{"formula": "vitreous GeS2", "case": "reaction Ge-S + H2 → Ge-H + H-S of one molecule with one Ge-S bond, at one 2.26 Å bond picked as typical, with the attacked Ge bonded to 4 S, and the leaving S to 2 Ge at an angle of 82° to the bond", "xc": "transition-state theory on r²SCAN+rVV10", "remark": "not checked against measurements; a learned potential made the glass; no tunnelling or back reaction", "log10 of the prefactor in s⁻¹ (including the zero-point term, 25 °C)": 12.1, "log10 of the rate constant in s⁻¹ (once the molecule is beside the bond, 400 °C)": -2.0, "log10 of the rate per bond in s⁻¹ (in equilibrium with the gas at 1 bar, 400 °C)": -8.4, "log10 of the prefactor in s⁻¹ (including the zero-point term, 400 °C)": 12.0, "log10 of the rate constant in s⁻¹ (once the molecule is beside the bond, 900 °C)": 3.9, "log10 of the rate per bond in s⁻¹ (in equilibrium with the gas at 1 bar, 900 °C)": -1.5}
{"formula": "Ga-Zn-O in the amorphous phase (Ga:Zn at. ratio 5:1)", "case": "O atom (bonded to 2 Ga and 2 Zn; to 2 Ga and 1 Zn without the defect; 2.83 Å from the defect) at an O vacancy holding one H (charge -1; as H on metal; the missing O was bonded to 3 Ga; nearest metals Ga at 1.8 Å, Ga at 1.8 Å, Ga at 2.5 Å, Ga at 3.4 Å and Ga at 3.7 Å)", "xc": "r2SCAN", "remark": "not checked against measurements; a learned potential made the glass; metals trap two of the electrons; without the cell's charged background, about 0.2 eV higher per unit of positive charge; with the core hole its sign may differ", "initial-state O 1s binding-energy shift (relative to its element's mean in the defect-free film) [eV]": -0.02, "initial-state O 1s binding-energy shift (relative to the same atom without the defect) [eV]": 0.22}
{"formula": "reaction Al(dmap)(CH3)2* → Al(dmap)(CH3)* + CH3* on Al/Cu-terminated η2-CuAl(001) (axes b < c < a)", "case": "dmap: 1-dimethylamino-2-propoxide", "xc": "rev-vdW-DF2", "Al-C distance in the transition state (breaking bond) [Å]": 2.70, "magnitude of the transition state's imaginary frequency (rigid slab) [cm-1]": 59, "net Bader charge on the adsorbate in the transition state [e]": -0.56, "zero-point correction to the forward barrier [eV]": -0.01}
{"formula": "otherwise clean Ge(111)-2×2 with adatoms", "case": "reaction F* + H* → HF(g) (recombinative desorption) at an adatom and the nearest rest atom (Ge-F and Sn-H), 1.66 nm² cell", "xc": "HSE06-D3(BJ)//r²SCAN+rVV10", "remark": "not checked against measurements", "reaction energy (to the separated products) [eV]": 0.71, "reaction energy (to the adsorbed products, before desorption) [eV]": 0.46, "desorption energy of the gaseous product [eV]": 0.25}
{"formula": "CoSi2 (cobalt disilicide)", "sg": "Fm-3m, No. 225", "case": "Nb_Si", "xc": "PBEsol on r²SCAN geometries", "remark": "not checked against measurements", "solution energy (against bulk Nb and bulk Si) [eV]": 0.75}
{"formula": "zircon-type hafnium silicate", "case": "substitutional vanadium on the Hf site, charge 0, spin 1/2, about D2d symmetry, nucleus: O with 1 Si at 1.63 Å, 1 V at 2.05 Å and 1 Hf at 2.27 Å, 2.05 Å from the atom with the most spin, mean of 4 alike", "xc": "DD-PBE0 on HSE06 geometries", "remark": "the sign means little, as η is near 1", "quadrupole coupling eQVzz/h of ¹⁷O [MHz]": -4.28}
{"formula": "hydrolysis of Ge(SiH3)3–SiH3 (a cluster mimicking SiGe) at the Ge–Si bond promoted by NH3(aq)", "case": "3 further explicit waters, etchant at 1 mol/L, an alternative to the lowest path found, direct path with no adduct", "xc": "LC-ωPBE-D3(BJ)/SMD//B3LYP-D4", "remark": "this method missed its lab check; ωB97M-V's barriers for Ge and SiGe are far above those from measured etch rates", "Gibbs energy barrier at 25 °C (largest rise from the reactants or any minimum reached first) [kJ/mol]": 190.4}
{"formula": "cuprite cuprous oxide", "case": "Cl_O, net spin 1 μB at charge 0 and 0 μB at charge -1, in a metastable form at charge 0", "xc": "DD-r²SCAN", "remark": "it has rearranged away from the named sites; one charge is never the lowest (negative U); such values missed their lab check", "vertical emission energy if radiative (electron capture at charge 0) [eV]": 1.19, "vertical photoionization energy (electron release from charge -1) [eV]": 1.59, "vertical emission energy if radiative (hole capture at charge -1) [eV]": 0.56, "vertical photoionization energy (hole release from charge 0) [eV]": 0.96}
{"formula": "Co substituting for Cu at the coincidence interface of Al-terminated θ-CuAl2(001) with TiN(001)", "case": "one solute atom per 0.72 nm², matched at 1:4 surface cells, rotated by 0°, TiN strained by 0.3% and 0.3%", "xc": "r2SCAN", "remark": "not checked against measurements; an idealized interface, with no sites tried inside the TiN", "free-surface segregation energy from a substitutional site in bulk CuAl2 (negative if bound) (solute on the CuAl2 fracture surface) [eV]": -0.16}
{"formula": "α-quartz SiO2(10-10) with 7.6 vicinal silanols per nm²", "case": "etch step (*O)2SiF2 + HF(g) + NH3(g) → (*O)SiF3 + *OH + NH3(g) (HF breaking the Si-O back bond, with NH3 as the proton's relay; once the site has reacted with 1 HF), 1.31 nm² cell", "xc": "RPBE//r²SCAN+rVV10", "remark": "not checked against measurements", "reaction energy (from the separated reactants to the separated products) [eV]": 0.16, "reaction energy (from the separated reactants to the separated products, at the best site found) [eV]": -0.34, "reaction energy (from the separated reactants to the adsorbed products, before desorption) [eV]": 0.04}
{"formula": "pristine (0001) facet of Ti", "case": "ordered monolayer of the carboxylic acid C11H5F17O2 (R-COOH → RCOO* + ½ H2, R = 1H,1H,2H,2H-perfluorodecyl), 2.25 molecules per nm², 1 per cell", "xc": "r²SCAN+rVV10 on rev-vdW-DF2 geometries", "remark": "not checked against measurements; r2SCAN+rVV10's magnetism here may be an artefact", "work function of the uncoated surface [eV]": 4.63}
{"formula": "amorphous indium gallium zinc oxide with an atomic ratio of In:Ga:Zn = 2:1:2", "case": "O atom (of a hydroxyl; neighbours Zn at 2.04 Å (which has 5 O), Zn at 2.08 Å (4 O), In at 2.26 Å (5 O); H at 0.989 Å; 0.99 Å from the defect) at interstitial H (charge -1; as a hydroxyl; nearest metals Zn at 2.4 Å, Zn at 2.5 Å, In at 2.7 Å, In at 2.9 Å and In at 3.0 Å)", "xc": "LAK on r²SCAN geometries", "remark": "such values missed their lab check; a learned potential made the glass; it may ionize in a larger cell; metals trap two of the electrons, and in HSE06 such forms are almost never as stable as charge +1; includes a lasting rearrangement of the glass", "quadrupole coupling C_Q of ¹⁷O [MHz]": -4.32, "field-gradient asymmetry η": 0.37}